Task: estimate the r²SCAN+rVV10 result for the etch step (*GeH)(*Si)2SiH + H2O(g) → (*Si)2SiH(OH) + *GeH2 (H2O breaking the Si-Ge dimer bond) on (100) surface of Si0.5Ge0.5 in the 2×1 reconstruction with one H at each end of every dimer (reacting Si initially bonded to H (1.49 Å), Si (2.35 Å), Si (2.36 Å) and Ge (2.46 Å), breaking the 2.46 Å bond, cell area 1.22 nm²) (remark: one random arrangement of the alloy).
Answer: Si-O distance at the transition state (a bond that the reaction forms) 1.94 Å, Ge-H distance at the transition state (a bond that the reaction forms) 2.37 Å, oxygen–hydrogen separation in the transition state for the bond that breaks 0.99 Å and silicon–germanium separation in the transition state for the bond that breaks 3.02 Å